formula	case	theory	remark	initial-state In 1s core-level binding energy shift relative to the In average in the defect-free film [eV]	initial-state In 1s core-level binding energy shift relative to the same atom in the defect-free structure [eV]
amorphous indium gallium zinc oxide with an atomic ratio of In:Ga:Zn = 4:1:1	In atom (bonded to 4 O; 3.55 Å from the defect) at interstitial H (charge -1; as H on metal; nearest metals In at 1.8 Å, In at 2.0 Å, In at 2.4 Å, In at 3.2 Å and In at 3.6 Å)	r2SCAN meta-GGA	not checked against measurements; a learned potential made the glass; the structure isn't a minimum in HSE06; usually not the lowest form at this charge; includes a lasting rearrangement of the glass; without the cell's charged background, about 0.2 eV higher per unit of positive charge; with the core hole its sign may differ	0.57	-0.12